chalcopyrite AlCuTe2
functional: r2SCAN and r2SCAN+rVV10
remark: signs depend on the cell's orientation
ions' part of the Pockels coefficient (r41): -0.31 pm/V
ions' part of the Pockels coefficient (r63): -0.21 pm/V

tetragonal Ag2SO4 in I-42m, #121
functional: DFT (r2SCAN)
remark: signs depend on the cell's orientation
ions' part of the Pockels coefficient (r63): -2.98 pm/V
ions' part of the Pockels coefficient (r41): -0.17 pm/V

hexagonal lanthanum copper tin sulfide La3CuSnS7 in P63, #173
functional: DFT (r2SCAN)
remark: signs depend on the cell's orientation
ions' part of the Pockels coefficient (r33): 1.51 pm/V
ions' part of the Pockels coefficient (r13): -1.06 pm/V
ions' part of the Pockels coefficient (r51): -0.15 pm/V
ions' part of the Pockels coefficient (r41): -0.19 pm/V

orthorhombic NbCu3Te2S2 in Cmm2, #35
functional: DFT (r2SCAN)
remark: signs depend on the cell's orientation
ions' part of the Pockels coefficient (r51): 0.06 pm/V
ions' part of the Pockels coefficient (r33): -0.28 pm/V
ions' part of the Pockels coefficient (r13): 0.53 pm/V
ions' part of the Pockels coefficient (r23): -0.10 pm/V
ions' part of the Pockels coefficient (r42): -0.23 pm/V

ZnIn2TiO6 in R3
functional: DFT (r2SCAN)
remark: signs depend on the cell's orientation
ions' part of the Pockels coefficient (r33): 14.5 pm/V
ions' part of the Pockels coefficient (r13): 5.92 pm/V
ions' part of the Pockels coefficient (r51): 2.37 pm/V
ions' part of the Pockels coefficient (r11): -1.69 pm/V
ions' part of the Pockels coefficient (r22): -0.75 pm/V
ions' part of the Pockels coefficient (r41): 0.30 pm/V

orthorhombic Al5Sb3Te3 in Pmm2, #25
functional: r2SCAN and r2SCAN+rVV10
remark: signs depend on the cell's orientation
ions' part of the Pockels coefficient (r13): 0.25 pm/V
ions' part of the Pockels coefficient (r51): 0.30 pm/V
ions' part of the Pockels coefficient (r42): -0.55 pm/V
ions' part of the Pockels coefficient (r23): -0.61 pm/V
ions' part of the Pockels coefficient (r33): -0.21 pm/V

cubic ordered Ga0.875Al0.125P in F-43m, #216
functional: DFT (r2SCAN)
remark: signs depend on the cell's orientation
ions' part of the Pockels coefficient (r41): -0.52 pm/V

orthorhombic PNF2 in Cmc21, #36
functional: r2SCAN and r2SCAN+rVV10
remark: signs depend on the cell's orientation
ions' part of the Pockels coefficient (r23): 1.17 pm/V
ions' part of the Pockels coefficient (r33): -0.42 pm/V
ions' part of the Pockels coefficient (r42): 0.39 pm/V
ions' part of the Pockels coefficient (r13): 0.26 pm/V
ions' part of the Pockels coefficient (r51): 0.07 pm/V

Ga3AlN4 in Pm
functional: DFT (r2SCAN)
remark: signs depend on the cell's orientation
ions' part of the Pockels coefficient (r11): 1.12 pm/V
ions' part of the Pockels coefficient (r31): -0.65 pm/V
ions' part of the Pockels coefficient (r21): -0.63 pm/V
ions' part of the Pockels coefficient (r62): -0.39 pm/V
ions' part of the Pockels coefficient (r53): -0.39 pm/V
ions' part of the Pockels coefficient (r33): 0.03 pm/V

trigonal GaGeAsSe in P3m1, #156
functional: r2SCAN and r2SCAN+rVV10
remark: signs depend on the cell's orientation
ions' part of the Pockels coefficient (r33): -0.45 pm/V
ions' part of the Pockels coefficient (r51): -0.28 pm/V
ions' part of the Pockels coefficient (r13): -0.07 pm/V
ions' part of the Pockels coefficient (r22): 0.18 pm/V

BaCaCdSb2 in Cmc21
functional: r2SCAN and r2SCAN+rVV10
remark: signs depend on the cell's orientation
ions' part of the Pockels coefficient (r51): 0.20 pm/V
ions' part of the Pockels coefficient (r23): 0.64 pm/V
ions' part of the Pockels coefficient (r13): -0.19 pm/V
ions' part of the Pockels coefficient (r42): 0.33 pm/V
ions' part of the Pockels coefficient (r33): 0.36 pm/V

orthorhombic mercury beryllium telluride Hg2BeTe3 in Cmc21, #36
functional: r2SCAN and r2SCAN+rVV10
remark: signs depend on the cell's orientation
ions' part of the Pockels coefficient (r33): -4.00 pm/V
ions' part of the Pockels coefficient (r13): 3.14 pm/V
ions' part of the Pockels coefficient (r23): 2.41 pm/V
ions' part of the Pockels coefficient (r51): 1.79 pm/V
ions' part of the Pockels coefficient (r42): 1.35 pm/V

rhombohedral tin niobium oxide SnNb2O6 in R3m, #160
functional: DFT (r2SCAN)
remark: signs depend on the cell's orientation
ions' part of the Pockels coefficient (r51): -27.7 pm/V
ions' part of the Pockels coefficient (r33): -17.1 pm/V
ions' part of the Pockels coefficient (r22): 5.34 pm/V
ions' part of the Pockels coefficient (r13): -4.10 pm/V

beta-AgVO3 in Cm
functional: DFT (r2SCAN)
remark: signs depend on the cell's orientation
ions' part of the Pockels coefficient (r31): -1.50 pm/V
ions' part of the Pockels coefficient (r62): 0.62 pm/V
ions' part of the Pockels coefficient (r51): 0.76 pm/V
ions' part of the Pockels coefficient (r42): -1.14 pm/V
ions' part of the Pockels coefficient (r33): 0.23 pm/V
ions' part of the Pockels coefficient (r21): -0.22 pm/V

orthorhombic Cd3SeS2 in Fdd2, #43
functional: r2SCAN and r2SCAN+rVV10
remark: signs depend on the cell's orientation
ions' part of the Pockels coefficient (r42): -1.05 pm/V
ions' part of the Pockels coefficient (r23): -1.03 pm/V
ions' part of the Pockels coefficient (r51): 1.05 pm/V
ions' part of the Pockels coefficient (r13): 1.04 pm/V
ions' part of the Pockels coefficient (r33): 0.01 pm/V

trigonal ordered Mg0.2Zn0.8Se in P3m1, #156
functional: DFT (r2SCAN)
remark: signs depend on the cell's orientation
ions' part of the Pockels coefficient (r33): 0.05 pm/V
ions' part of the Pockels coefficient (r13): -0.18 pm/V
ions' part of the Pockels coefficient (r51): -0.03 pm/V
ions' part of the Pockels coefficient (r22): 0.10 pm/V